Simulation summary

Formula; Space group; Functional; Electron affinity by G0W0 at the most stable face [eV]; Ionisation energy by G0W0 at the most stable face [eV]
Ca₂HfO₄(001) surface; Pbca; G0W0@r2SCAN, with the vacuum from r2SCAN; -0.70; 6.23